First-principles data

When TS2 of aqueous HF/H3O⁺ etching of the Si-N bond in Si(OH)3-NHSi(NH2)3, a silicon nitride cluster (3 further explicit waters, etchant at 1 mol/L, its parts already together, associative path; at this point: H transfer) is calculated with B3LYP-D4/C-PCM, the Si-N distance (bond to the leaving group) is 1.822 Å and the magnitude of the imaginary frequency is 965 cm-1.